Computed values

formula & system & theory & remark & result \\
\hline
a-HfO₂ (6.7 OH/nm²) & reaction O-H* + Hf(NMe2)4 → O-Hf(NMe2)3* + HNMe2 (Hf(NMe2)4 = tetrakis(dimethylamido)hafnium) at a full inhibitor layer of p-toluidine (bound by toluidine + OH* → C7H8N* + H2O; 4.2 per nm²), surface cell area 1.19 nm², p = 10 Pa & transition-state theory on HSE06-D3(BJ)//r²SCAN+rVV10 & not checked against measurements; from a constrained structure, not a true saddle; one patch of a glass that a learned potential made; the final products' energy is unknown; with estimated vibrations & log10(r_net / s⁻¹) per site at 150 °C, competing reactions neglected -71.3; log10(r_net / s⁻¹) per site at 250 °C, competing reactions neglected -58.7; log10(r_net / s⁻¹) per site at 350 °C, competing reactions neglected -50.1 \\
methylated a-SiO₂ slab modeling SiOCH, bearing 2.8 Si-CH₃ groups and 1.4 OH groups per nm² & reaction O-H* + Ru(acac)3 → O-Ru(acac)2* + Hacac (Ru(acac)3 = tris(acetylacetonato)ruthenium) at a full inhibitor layer of (dimethylamino)trimethylsilane (bound by SiMe3(NMe2) + H* → SiC3H9* + C2H7N; 0.7 per nm²), surface cell area 1.45 nm², p = 10 Pa & transition-state theory on HSE06-D3(BJ)//r²SCAN+rVV10 & not checked against measurements; an unconfirmed saddle; crowded by its periodic images; one patch of a glass that a learned potential made; the separated products may be too high; the slab may have a lower form; with estimated vibrations & log10(r_net / s⁻¹) per site at 150 °C, competing reactions neglected -12.4; log10(r_net / s⁻¹) per site at 250 °C, competing reactions neglected -10.9 \\
clean Ru(0001) surface & reaction [C4H7O]* + HfCp2Me2 → Me* + [C4H7O]Hf(C5H5)2Me* (HfCp2Me2 = bis(cyclopentadienyl)dimethylhafnium) at a full inhibitor layer of butanal (bound by butanal → C4H7O* + ½ H2; 3.8 per nm²), less one molecule per cell,, surface cell area 1.57 nm², p = 10 Pa & transition-state theory on r²SCAN+rVV10 & not checked against measurements; from a constrained structure, not a true saddle; the product can fall back, so it assumes a further step that takes 1 s; with estimated vibrations & log10(r_net / s⁻¹) per site at 150 °C, competing reactions neglected 4.1; log10(r_net / s⁻¹) per site at 250 °C, competing reactions neglected 3.2; log10(r_net / s⁻¹) per site at 350 °C, competing reactions neglected 0.5 \\
bare TiN(100) slab & reaction Ru(acac)2(CO)2 → C12H13O6Ru* + H* (by C-H scission, with the H going to the surface's N; Ru(acac)2(CO)2 = bis(acetylacetonato)dicarbonylruthenium) at a full inhibitor layer of aniline (bound by aniline → C6H6N* + ½ H2; 4.5 per nm²), surface cell area 1.78 nm², p = 10 Pa & transition-state theory on optB88-vdW//r²SCAN+rVV10 & not checked against measurements; from a constrained structure, not a true saddle; the final products' energy is unknown; with estimated vibrations & log10(r_net / s⁻¹) per site at 150 °C, competing reactions neglected -44.8; log10(r_net / s⁻¹) per site at 250 °C, competing reactions neglected -37.3; log10(r_net / s⁻¹) per site at 350 °C, competing reactions neglected -32.1 \\
Mo(110) + (2×1)-O(3-fold hollow) at θ = 1/2 & reaction MoO2Cl2 → MoO2Cl* + Cl* at a full inhibitor layer of (dimethylamino)trimethylsilane (bound by SiMe3(NMe2) → SiC3H9* + C2H6N*; 1.1 per nm²), less one molecule per cell,, surface cell area 1.82 nm², p = 10 Pa & transition-state theory on optB88-vdW//r²SCAN+rVV10 & not checked against measurements; an unconfirmed saddle; the product can fall back, so it assumes a further step that takes 1 s; with estimated vibrations & log10(r_net / s⁻¹) per site at 250 °C, competing reactions neglected -2.5; log10(r_net / s⁻¹) per site at 400 °C, competing reactions neglected -2.1; log10(r_net / s⁻¹) per site at 550 °C, competing reactions neglected -2.0 \\
bare cubic TaN(100), distorted & reaction MoCl5 → MoCl4* + Cl* at a full inhibitor layer of pyridine (bound by pyridine → C5H4N* + ½ H2; 5.2 per nm²), less one molecule per cell,, surface cell area 1.54 nm², p = 10 Pa & transition-state theory on optB88-vdW//r²SCAN+rVV10 & not checked against measurements; each molecule is taken to wait as the bound ion; from a constrained structure, not a true saddle; its electronic state is in doubt; the adsorbed precursor is ionized, so this holds only at about one per cell; the ideal slab's distortion is peculiar to this cell; the product can fall back, so it assumes a further step that takes 1 s; the top may be a constrained point on the way into the layer; with estimated vibrations & log10(r_net / s⁻¹) per site at 250 °C, competing reactions neglected 0.3; log10(r_net / s⁻¹) per site at 400 °C, competing reactions neglected -0.4; log10(r_net / s⁻¹) per site at 550 °C, competing reactions neglected -1.1 \\
clean Cu(100) surface & reaction [C4H9S]* + Hf(NMe2)4 → NMe2* + [C4H9S]Hf(NMe2)3 (Hf(NMe2)4 = tetrakis(dimethylamido)hafnium) at a full inhibitor layer of butanethiol (bound by BuSH → C4H9S* + ½ H2; 5.9 per nm²), less one molecule per cell,, surface cell area 1.01 nm², p = 10 Pa & transition-state theory on rev-vdW-DF2//r²SCAN+rVV10 & not checked against measurements; a surface atom is drawn up, over an unknown barrier; an inhibitor lifts off the surface, over an unknown barrier; from a constrained structure, not a true saddle; the final products' energy is unknown; the reference layer relaxed to a lower form; with estimated vibrations & log10(r_net / s⁻¹) per site at 150 °C, competing reactions neglected -32.1; log10(r_net / s⁻¹) per site at 250 °C, competing reactions neglected -27.0; log10(r_net / s⁻¹) per site at 350 °C, competing reactions neglected -23.5 \\
bare W(110) & reaction Hf(MeCp)2Me2 → C14H19Hf* + H* (by C-H scission; Hf(MeCp)2Me2 = dimethylbis(methylcyclopentadienyl)hafnium) at a full inhibitor layer of aniline (bound by aniline → C6H6N* + ½ H2; 2.7 per nm²), less one molecule per cell,, 1.48 nm² cell, gas at 10 Pa & transition-state theory on optB88-vdW//r²SCAN+rVV10 & not checked against measurements; assumes that the H is carried off; with estimated vibrations & log10(r_net / s⁻¹) per site at 150 °C, competing reactions neglected 4.1; log10(r_net / s⁻¹) per site at 250 °C, competing reactions neglected 4.0; log10(r_net / s⁻¹) per site at 350 °C, competing reactions neglected 3.6 \\